isolated Mg atom on a suspended pristine GaS monolayer, adsorption site, 64-atom periodic sheet by r2SCAN+rVV10 => absolute HOMO level on the vacuum scale, atom side -4.76 eV, LUMO energy relative to the vacuum level on the atom's side -3.68 eV
4H-SiC(0001), with one H on each top Si atom, after adsorbing 12.2 H per nm², 0.98 nm² cell by r2SCAN+rVV10 (remark: a rebuilt layer, which a real surface needn't reach; on the hexagonally stacked one of this polytype's two terraces) => average Bader charge before modification on lifted surface C bonded to 1 added H -2.89 e, mean Bader charge on the modified surface, lifted C bonded to 1 added H -1.49 e, average length of the intact C–Si back bonds before surface modification (lifted surface C bonded to 1 added H) 1.879 Å, mean d(C–Si) of intact back bonds after modification (lifted surface C bearing 1 added H) 1.875 Å
polar orthorhombic (Pca21) ZrO2 with Al on 6.25% of the cation sites and compensating vacancies on 1.56% of the O sites, stress-free, one quasi-random Zr30Al2O63 cell, uniform polarization reversal with the polar and spacer layers swapping roles by r2SCAN+rVV10 (remark: not checked against measurements) => transition-state energy for polarization switching, relative to the initial polar state 26.4 meV per formula unit, energy difference between the reversed and initial states at fixed dopant positions 23.5 meV per formula unit, half of the polarisation reversal 2P_s along the c-axis 38.9 μC cm⁻²
SiBr$_{4}$ adsorbed on the fluorinated α-Al$_{2}$O$_{3}$(0001) surface with a bridging F density of 15.3 nm⁻², undissociated, 0.73 molecules/nm² by HSE06-D3//r2SCAN+rVV10 (remark: not checked against measurements) => adsorption energy E$_{ads}$ (negative = exothermic) -0.56 eV